{"formula": "Al-site Ti at the [1-10] symmetric tilt Σ3 (111) grain boundary in CsCl-type IrAl", "case": "one solute per 0.62 nm² of GB, occupying the most loosely packed Al site", "xc": "r²SCAN", "remark": "not checked against measurements", "solute binding energy relative to a substitutional site in bulk IrAl, negative if bound [eV]": -0.95}